{"formula": "Pca2_1 ZrO2 (001) slab in vacuum (8 cation layers)", "case": "polar axis c, with 1 × (OH⁻ added on the positive face and H⁺ added on the negative face) per 27 Å² cell", "xc": "r2SCAN+rVV10", "remark": "not checked against measurements", "surface stress f along the 5.06 Å cell axis (f > 0 for tension) [N/m]": 2.21, "surface stress perpendicular to the 5.06 Å cell edge (tensile positive) [N/m]": -0.18, "magnitude of the surface shear stress along the 5.06 Å cell edge [N/m]": 2.35}
{"formula": "a free-standing (112) film of 12 cation layers cut from tetragonal (P42/nmc) Hf0.5Zr0.5O2", "case": "indexed on a 3.6 × 3.6 × 5.2 Å cell, Hf and Zr in alternate planes, bare", "xc": "r2SCAN+rVV10", "remark": "not checked against measurements; it may have no barrier to the lower form; only metastable", "surface stress f along the 5.06 Å cell axis (f > 0 for tension) [N/m]": -2.93, "surface stress perpendicular to the 5.06 Å cell edge (tensile positive) [N/m]": 4.79, "magnitude of the surface shear stress along the 5.06 Å cell edge [N/m]": 0.04}